Computed values

When bulk InP (F-43m) in which 3.12% of the indium sites are occupied by calcium (impurity density 6.1×10²⁰ cm⁻³) (periodic array of neutral dopants, at the undoped r2SCAN+rVV10 lattice, no spin-orbit coupling) is calculated with TASK on r²SCAN geometries (remark: the same calculation in HSE06 missed its lab check), the rise of the absorption edge (undoped host with as many holes in rigid bands) is 0.329 eV, the optical effective mass (undoped host with as many holes in rigid bands) is 0.497 m_e and the unscreened plasma energy (undoped host with as many holes in rigid bands) is 1.30 eV.

We ran r²SCAN+rVV10 on the band of the rock of NH2 bonded to Hf and Si (one mode per cell) at the reacting site after the step N-H* + Hf(NEtMe)4 → N-Hf(NEtMe)3* + HNEtMe on α-cristobalite SiO2(101) with a surface NH2 density of 4.9 nm⁻² (1.6 nm² cell) (remark: such values missed their lab check in r2SCAN+rVV10; one of several forms of this termination; the product may have lower forms; less sure, as it couples to atoms that were held) and found that its harmonic wavenumber is 498 cm-1 and its harmonic wavenumber with D in place of H is 396 cm-1.

When orthorhombic antipolar Hf0.5Zr0.5O2 (space group No. 61, Pbca) containing uncompensated oxygen vacancies on 1.56% of the O sublattice (clamped to the polar phase's (001) plane at 0% biaxial strain, in its own lowest orientation, one quasi-random Hf16Zr16O63 cell) is calculated with HSE06 on r²SCAN+rVV10 geometries (remark: not checked against measurements), the highest filled level relative to the polar Pca21 film's (aligned at the anions) is -0.03 eV and the lowest empty level relative to the polar Pca21 film's (aligned at the anions) is 0.00 eV.

We ran r2SCAN meta-GGA on a Ga atom (bonded to 4 O; 2.57 Å from the defect) at interstitial H (charge -1; as H on metal; nearest metals Zn at 1.8 Å, In at 1.9 Å, Ga at 2.6 Å, Ga at 3.0 Å and In at 3.0 Å) in amorphous In-Ga-Zn-O (In:Ga:Zn = 3:2:1) (remark: not checked against measurements; a learned potential made the glass; usually not the lowest form at this charge; without the cell's charged background, about 0.2 eV higher per unit of positive charge; with the core hole its sign may differ) and found that its initial-state Ga 1s binding-energy shift (relative to its element's mean in the defect-free film) is 0.08 eV and its initial-state Ga 1s binding-energy shift (relative to the same atom without the defect) is -0.17 eV.

When an O atom (neighbours Ga at 1.83 Å (which has 4 O), Ga at 1.93 Å (4 O), Ga at 2.11 Å (5 O); 1.51 Å from the defect) at an O vacancy (charge +2; the missing O was bonded to 3 Ga; nearest metals Ga at 1.9 Å, Ga at 1.9 Å, Ga at 2.1 Å, Ga at 3.2 Å and Zn at 3.5 Å) in amorphous ternary oxide containing gallium and zinc in a mole ratio of 2 to 1 is calculated with HSE06 on r²SCAN geometries (remark: such values missed their lab check; a learned potential made the glass; includes a lasting rearrangement of the glass), the quadrupole coupling C_Q of ¹⁷O is 5.69 MHz and the field-gradient asymmetry η is 0.37.

When a single sulfur atom on the (110) face of tungsten is calculated with RPBE (remark: the same calculation in r2SCAN+rVV10 missed its lab check on barriers), the hopping diffusion barrier in the easiest direction is 0.606 eV.

When one impact of a neutral 25 eV Cl atom on reconstructed β-Si3N4(0001) surface, free of adsorbates (incident along the normal, aimed at a point 0.1 Å from the highest Si atom, on a line that passes 0.10 Å from Si 0.6 Å below the top and 1.66 Å from N at the top, slab at 0 K, depths below the host's highest atom, negative above it) is calculated with r²SCAN molecular dynamics (remark: one trajectory, not a mean), the kinetic energy of the slab (at 63.7 fs) is 4.67 eV, the kinetic energy of the slab (at 96.8 fs) is 6.68 eV, the kinetic energy of the slab (at 173 fs) is 7.43 eV, the kinetic energy of the slab (at 200.7 fs) is 7.91 eV, the kinetic energy of the slab (at 225.7 fs) is 7.89 eV and the kinetic energy of the slab (at 295.9 fs) is 5.95 eV.

We ran RPBE//r²SCAN+rVV10 on the reaction O-Sn(NMe2)3* → O-Sn(NMe2)(NMeCH2)* + HNMe2 (hydrogen transfer between ligands; following O-H* + Sn(NMe2)4 → O-Sn(NMe2)3* + HNMe2; the grafted Sn is bonded to one O and one OH of the surface) on hydroxylated rutile-phase SnO2(110) bearing 4.7 terminal and 4.7 bridging OH groups per nm² (1.29 nm² cell) (remark: not checked against measurements; a structure isn't fully relaxed; sensitive to the slab's thickness; the starting surface has a lower form) and found that its reaction energy (to the separated products, at the best site found) is 0.76 eV.

We ran RPBE on r²SCAN geometries on Hf_{Si} in NbSi2 [#180] (rich limits set by the pure elements or spontaneous vacancies, ignoring other compounds) (remark: not checked against measurements) and found that its solution energy (Nb-rich, Hf from bulk Hf) is 0.88 eV and its solution energy (Si-rich, Hf from bulk Hf) is 1.67 eV.

We ran r2SCAN meta-GGA on antipolar Pbca-Hf0.75Zr0.25O2 with 3.12% of the host cations replaced by magnesium and 1.56% of the oxygen sites left vacant to compensate (stress-free, one quasi-random Hf23Zr8MgO63 cell) (remark: not checked against measurements) and found that its shortest edge of the pseudocubic cell is 5.015 Å, its middle edge of the pseudocubic cell is 5.083 Å and its longest edge of the pseudocubic cell is 5.233 Å.

When Cr migration by the vacancy mechanism in RhAl [Pm-3m] (on Rh's site, paired with a vacancy of Rh, rich limits set by the pure elements or spontaneous vacancies, ignoring other compounds) is calculated with optB86b-vdW on r²SCAN geometries (remark: the same calculation in r2SCAN missed its lab check; an upper bound; diffusion in real samples may be far faster), the activation energy of diffusion with equilibrium vacancies (Rh-rich) is 5.03 eV and the activation energy of diffusion with equilibrium vacancies (Al-rich) is 3.30 eV.

We ran HSE06 hybrid DFT on H-containing B_Si complex near the SiO2/Si(001) interface (model no. 3) (3.5 Å into the Si from interface 1) (remark: one site in one model) and found that its net spin moment (charge state -1) is 1 μB and its largest Hirshfeld spin of one atom, on Si (charge state -1) is 0.47 μB.

When Ni_{Zr} in baddeleyite (ZrO2) (charge -2, spin 1, about C1 symmetry) is calculated with HSE06 hybrid DFT, the net spin on all the Ni atoms is 1.77 electrons, the net spin on all the O atoms is 0.22 electrons and the net spin on all the Zr atoms is 0.02 electrons.

When the Sr_{Hf}-W_{Hf} complex in monoclinic HfO2 (charge +1, spin 1/2, about C1 symmetry, nucleus: Hf with 7 O at 1.97 to 2.56 Å, 2.08 Å from the atom with the most spin) is calculated with DD-PBE0 on HSE06 geometries (remark: this charge is never the stable one), the net spin on the atom (in its Voronoi cell) is -0.013 electrons.

When the step Al(C2H5)3* → Al(C2H5)2* + C2H5* on the (001) surface of η2-CuAl (b < c < a) with Al/Cu termination is calculated with optB88-vdW//rev-vdW-DF2 (remark: the same calculation in rev-vdW-DF2 missed its lab check; the saddle has no imaginary mode on a rigid slab), the activation barrier from the adsorbed reactant is 0.02 eV and the energy of the transition state relative to the gas-phase reactant is -1.53 eV.

When the recoil ejection of InF from the surface of initially bare amorphous InGaZnO4, then modified (added HF: 3.4 per nm²) (kick along the outward normal to the group InF as a whole, which has 4 In-O bonds to the surface and whose In lies 1.92 Å below the highest atom, 1.16 nm² cell at 0 K, one trajectory after a recoil of 13.99 eV, the departing fragment being the kicked atoms with any ligands that hung on them, less any that have broken away) is calculated with r²SCAN molecular dynamics (remark: a learned potential made the glass), the force pulling the departing fragment back (at 11.8 fs) is 4.36 eV/Å, the force pulling the departing fragment back (at 23.8 fs) is 3.81 eV/Å, the force pulling the departing fragment back (at 37.3 fs) is 3.81 eV/Å, the force pulling the departing fragment back (at 53.8 fs) is 4.33 eV/Å, the force pulling the departing fragment back (at 70.3 fs) is 3.53 eV/Å and the force pulling the departing fragment back (at 92.8 fs) is 2.66 eV/Å.